First-principles data

[PBEsol] Pd (palladium) in No. 225, foreign Cd atom on the (111) crystal face, unreconstructed, with the B step (close-packed, with a triangular microfacet), on the vicinal (332) surface with terraces 12.7 Å wide, one Cd per 8.2 Å of step, with Cd in place of a top-layer Pd atom in the terrace's middle (remark: converged only to about 0.04 eV): work-function shift Δφ with respect to the clean surface = -0.04 eV
[PBEsol] Ni in Fm-3m, solute Ag on the (111) surface, unreconstructed, with the B step (close-packed, with a triangular microfacet), on the vicinal (332) surface with terraces 11.3 Å wide, one Ag per 7.3 Å of step, with Ag in place of a top-layer Ni atom in the terrace's middle (remark: converged only to about 0.04 eV): work-function shift Δφ with respect to the clean surface = -0.03 eV
[PBEsol] Ag (elemental silver) in No. 225, adsorbed Cl* on the (111) facet, unreconstructed, with the A step (close-packed, with a square microfacet), on the vicinal (557) surface with terraces 14.1 Å wide, one Cl per 8.6 Å of step, with Cl in the terrace's middle, in an hcp hollow, bonded to 3 Ag of the terrace (remark: converged only to about 0.04 eV): work-function shift Δφ with respect to the clean surface = 0.16 eV
[PBEsol] Pt (platinum) in No. 225, adsorbed H* on the (111) facet, unreconstructed, with the B step (close-packed, with a triangular microfacet), on the vicinal (332) surface with terraces 12.8 Å wide, one H per 8.3 Å of step, with H at the step, bonded to 2 Pt of the step's edge (remark: converged only to about 0.04 eV): work-function shift Δφ with respect to the clean surface = 0.05 eV
[PBEsol] Mo (molybdenum) in No. 229, foreign Ag atom on the (110) crystal face, unreconstructed, with the step along [1-11], on the vicinal (5 4 -1) surface with terraces 11.5 Å wide, one Ag per 8.1 Å of step, with Ag in place of a step-edge Mo atom (remark: converged only to about 0.04 eV): work-function shift Δφ with respect to the clean surface = 0.01 eV
[PBEsol] Ru (ruthenium metal) in No. 194, foreign Ag atom on the (0001) crystal face, unreconstructed, with the A step (close-packed, with a square microfacet), on the vicinal (01-19) surface with terraces 10.5 Å wide on average, between A and B steps in turn, one Ag per 8.1 Å of step, with Ag in place of a step-edge Ru atom (remark: converged only to about 0.04 eV): work-function shift Δφ with respect to the clean surface = 0.01 eV
[PBEsol] Cu in Fm-3m, solute W on the (100) surface, unreconstructed, with the step along [011], on the vicinal (9 -1 1) surface with terraces 11.4 Å wide, one W per 7.6 Å of step, with W in place of a step-edge Cu atom (remark: converged only to about 0.04 eV): work-function shift Δφ with respect to the clean surface = 0.09 eV